Simulation summary

G0W0 from r2SCAN run on Sb4TeSe5 (space group Pmn2_1), start: r²SCAN, carriers: electrons finished: minimum eigenvalue of the G0W0 electron effective mass tensor = 0.16 m_0, maximum eigenvalue of the G0W0 electron effective mass tensor = 1.73 m_0, assured electron DOS mass mde from one-shot GW = 1.08 m_0, G0W0 Fermi surface complexity factor for electrons = 4.7, assured G₀W₀ conduction-band complexity factor = 4.7